First-principles data

At the LAK on r²SCAN geometries level, an O atom (neighbours Ga at 2.00 Å (which has 5 O), In at 2.03 Å (5 O), In at 2.22 Å (6 O); 2.71 Å from the defect) at an O vacancy (charge 0; the missing O was bonded to 2 In and 1 Ga; nearest metals In at 1.7 Å, Ga at 1.9 Å, In at 2.4 Å, In at 3.4 Å and In at 3.4 Å) in amorphous indium gallium oxide with an atomic In:Ga ratio of 2:1 (remark: such values missed their lab check; a learned potential made the glass; it may ionize in a larger cell) shows an oxygen-17 quadrupolar coupling C_Q of 4.89 MHz and a ηQ of 0.18.
At the LAK on r²SCAN geometries level, an O atom (bonded to 3 In at 2.11 to 2.19 Å) (the higher in coupling of 2 such) in In₂O₃ (amorphous) (no defects, quench #7) (remark: such values missed their lab check; a learned potential made the glass) shows an oxygen-17 quadrupolar coupling C_Q of 4.30 MHz.
At the HSE06 on r²SCAN geometries level, an O atom (bonded to 3 Ga and 1 Zn; to 3 Ga without the defect; 3.06 Å from the defect) at an O vacancy holding two H (charge 0; as two H on metals; the missing O was bonded to 2 Ga and 1 Zn; nearest metals Ga at 1.8 Å, Ga at 1.9 Å, Zn at 2.4 Å, Zn at 2.6 Å and Ga at 3.4 Å) in amorphous Ga-Zn oxide (Ga:Zn = 1:1) (remark: such values missed their lab check; a learned potential made the glass; includes a lasting rearrangement of the glass; the sign means little, as η is near 1) shows an oxygen-17 quadrupolar coupling C_Q of 2.35 MHz.
According to r2SCAN, an O atom (bonded to 3 In and 1 Zn; 2.76 Å from the defect) at an O vacancy with one H 2.2 Å away (charge -1; as H on metal; the missing O was bonded to 2 Ga and 1 Zn; the metals nearest to the vacant site are Ga at 1.6 Å, Ga at 1.6 Å, Zn at 2.1 Å, Ga at 3.2 Å and Zn at 3.4 Å) in melt-quenched amorphous InGaZnO₄ (quench rate 3 K/ps) (remark: such values missed their lab check; a learned potential made the glass; metals trap two of the electrons, and in HSE06 such forms are almost never as stable as charge +1) has an oxygen-17 quadrupolar coupling C_Q of -1.55 MHz and a ηQ of 0.75.
At the HSE06 on r²SCAN geometries level, an O atom (bonded to 2 In and 2 Zn; 2.92 Å from the defect) at an O vacancy holding two H (charge +2; as one H on metal and a hydroxyl; the missing O was bonded to 3 In and 1 Zn; nearest metals In at 2.2 Å, In at 2.4 Å, Zn at 2.5 Å, In at 3.1 Å and In at 3.2 Å) in amorphous In-Ga-Zn oxide (In:Ga:Zn = 1:3:6) (remark: such values missed their lab check; a learned potential made the glass) shows an oxygen-17 quadrupolar coupling C_Q of -2.79 MHz.
At the LAK on r²SCAN geometries level, an O atom (bonded to 4 In at 2.10 to 2.26 Å) in amorphous In-Zn oxide (In:Zn = 2:1) (defect-free, quenched sample 6) (remark: such values missed their lab check; a learned potential made the glass) shows an oxygen-17 quadrupolar coupling C_Q of 3.58 MHz.
At the LAK on r²SCAN geometries level, an O atom (bonded to 4 Zn; 2.87 Å from the defect) at an O vacancy (charge 0; the missing O was bonded to 4 Zn; nearest metals Zn at 1.6 Å, Zn at 1.7 Å, Zn at 1.7 Å, Zn at 2.0 Å and Zn at 3.1 Å) in amorphous gallium zinc oxide with an atomic Ga:Zn ratio of 1:5 (remark: such values missed their lab check; a learned potential made the glass) shows an oxygen-17 quadrupolar coupling C_Q of 2.52 MHz.
According to r2SCAN, an O atom (bonded to 2 In and 2 Zn; 3.80 Å from the defect) at an O vacancy (charge +2; the missing O was bonded to 3 In and 1 Zn; nearest metals Zn at 2.2 Å, In at 2.4 Å, In at 2.5 Å, In at 2.6 Å and In at 3.0 Å) in a-InGaZnO (In:Ga:Zn = 5:1:3) (remark: such values missed their lab check; a learned potential made the glass; the sign means little, as η is near 1) has an oxygen-17 quadrupolar coupling C_Q of -2.46 MHz and a ηQ of 0.94.